Formula  Space group  Functional  Remark  K/μ  v$_{l}$ [km s⁻¹]  S-wave velocity V$_{S}$ [km s⁻¹]  Debye sound velocity v$_{D}$ [km s⁻¹]  Debye temperature (Θ$_{D}$) [K]  Glass limit of κ$_{lat}$ [W/mK]
Na$_{2}$C$_{6}$O$_{4}$Br$_{2}$·4H$_{2}$O  P$\bar{1}$  r2SCAN+rVV10  -  2.27  4.24  2.23  2.50  335  0.98
C$_{7}$H$_{8}$BNO$_{2}$  P2$_{1}$2$_{1}$2$_{1}$  r2SCAN+rVV10  -  1.80  4.53  2.56  2.85  410  1.3
SrAg2In5  Immm  r²SCAN  metallic, and in good metals electrons carry most of the heat  2.32  3.36  1.76  1.97  200  0.45
strontium magnesium silicide Sr$_{2}$Mg$_{6}$Si$_{3}$  P$\bar{6}$2m  r²SCAN  metallic, and in good metals electrons carry most of the heat  1.44  5.91  3.55  3.93  403  0.86
RbNbO(P2O7)  P21/c  r²SCAN  -  1.66  4.36  2.52  2.80  333  0.84
PdCaAsO$_{6}$  P312  r²SCAN  metallic, and in good metals electrons carry most of the heat  2.28  6.27  3.30  3.69  478  1.4
calcium manganese platinum germanide Ca$_{2}$MnPt$_{3}$Ge$_{4}$  P$\bar{4}$m2  r²SCAN  metallic, and in good metals electrons carry most of the heat  3.40  4.06  1.87  2.10  235  0.61
chrysoberyl-type Cr$_{2}$BeO$_{4}$  -  r2SCAN+U  -  1.74  9.20  5.25  5.83  832  2.5
CsErNb6Br18  P-31c, trigonal  r2SCAN+rVV10  -  1.52  3.06  1.81  2.01  196  0.40
cristobalite-type BAsO$_{4}$  -  r²SCAN  -  1.24  5.77  3.60  3.97  525  1.4
MnNi4  I4/m  r²SCAN  metallic, and in good metals electrons carry most of the heat  2.08  5.97  3.23  3.60  481  1.4
Ba2Ag2SbP  P-6m2  r2SCAN+rVV10  -  1.63  3.86  2.24  2.49  243  0.50
intermetallic Y$_{10}$In$_{3}$Sn$_{3}$  P$\bar{6}$2m  r²SCAN  metallic, and in good metals electrons carry most of the heat  1.38  4.60  2.80  3.09  299  0.60
Rh$_{2}$LaSbAs  P4/nmm  r²SCAN  metallic, and in good metals electrons carry most of the heat  2.71  4.67  2.32  2.61  284  0.70
intermetallic La$_{2}$MgNi$_{3}$Ga$_{4}$  P$\bar{4}$m2  r²SCAN  metallic, and in good metals electrons carry most of the heat  3.01  4.38  2.10  2.36  265  0.68
V5S8  P312  r2SCAN+rVV10  metallic, and in good metals electrons carry most of the heat  1.34  5.79  3.54  3.91  460  1.1
intermetallic Sc$_{5}$NiAu$_{4}$  P4/mmm  r²SCAN  metallic, and in good metals electrons carry most of the heat  2.86  4.23  2.07  2.32  261  0.66
intermetallic SrMgPt  Pnma  r²SCAN  metallic, and in good metals electrons carry most of the heat  2.09  3.62  1.95  2.18  225  0.50
Sn$_{2}$Zn$_{2}$Sb$_{3}$P  C2  r2SCAN+rVV10  -  1.83  4.15  2.33  2.60  253  0.52
WNi6Zn  P4/mmm  r²SCAN  metallic, and in good metals electrons carry most of the heat  2.06  5.82  3.16  3.53  468  1.3
Mn7AuN2  P4/mmm, tetragonal  r²SCAN  metallic, and in good metals electrons carry most of the heat  1.49  5.75  3.42  3.79  483  1.3
bismuth copper manganese oxide Bi$_{2}$CuMnO$_{6}$  C2  r2SCAN+U  -  2.76  4.43  2.19  2.46  320  0.94
barium magnesium arsenide Ba$_{3}$Mg$_{2}$As$_{4}$  C2/m  r2SCAN+rVV10  -  1.56  4.15  2.44  2.70  261  0.53
lanthanum copper oxide La$_{2}$Cu$_{2}$O$_{5}$  P$\bar{1}$  r²SCAN  -  2.35  5.73  2.99  3.34  424  1.2